Simulation summary

[HSE06's gap, shifted by Allen-Heine-Cardona theory (r²SCAN) and a learned potential's expansion (of a structure that only it relaxed)] CaSeO3 (space group P2_1/c): band gap at 300 K, with r2SCAN's phonons = 4.89 eV
[HSE06's gap, shifted by Allen-Heine-Cardona theory (r²SCAN) and a learned potential's expansion (of a structure that only it relaxed)] ZrSiO4 (space group I41/amd): band gap at 300 K, with r2SCAN's phonons = 5.70 eV
[HSE06's gap, shifted by Allen-Heine-Cardona theory (r²SCAN) and a learned potential's expansion (of a structure that only it relaxed)] MgSnP2 (space group I-42d): band gap at 300 K, with r2SCAN's phonons = 1.89 eV
[HSE06's gap, shifted by Allen-Heine-Cardona theory (r²SCAN) and a learned potential's expansion (of a structure that only it relaxed)] AlGeO3 (space group P-31m): band gap at 300 K, with r2SCAN's phonons = 4.46 eV